Computed values

[HSE06] Ag4SrGe3 (P4/mmm, #123): bulk modulus = 69 GPa
[r2SCAN] CuNaSe (P63/mmc, #194): bulk modulus = 44 GPa
[SevenNet-l3i5 (machine-learned potential)] CrWV6 (P4/mmm, #123): bulk modulus = 203 GPa
[r2SCAN] CoRuW2 (P4/mmm, #123): bulk modulus = 313 GPa
[PET-OMat-S (machine-learned potential)] TiCu2Ag2S4 (I-42m, #121): bulk modulus = 59 GPa
[PBEsol] GaIn3AsSb3 (R3m, #160): bulk modulus = 47 GPa
[PBEsol] Al2InVBa2S8 (P-42m, #111), on the lattice of Sr2VInAl2S8: bulk modulus = 49 GPa
[PBEsol] TcRb2CsO4 (I-42m, #121): bulk modulus = 30 GPa